Sn₃CaSe₂S₂ [#123] was studied in HSE03 (remark: doubtful: it includes the strain energy of another functional's geometry), where its energy of mixing from CaSn3Se4 and CaSn3S4 in the Pm-3m structure equals 18.80 meV/atom.